Computed values

With r2SCAN+rVV10, we obtain for monoclinic Li$_2$Pb$_3$Cl$_8$ (#12) a m$_h$* at 15° from [10$\bar{1}$] of 0.85 m₀, a b-axis hole effective mass of 3.2 m₀ and a m$_h$* at 18° from [101] of 3.4 m₀.
Calculations on monoclinic Pd$_{13}$In$_9$ (#12) with DFT (r2SCAN) yield an avg. Bader vol. (Pd) of 17.8 Å3 and an avg. Bader vol. (In) of 16.8 Å3.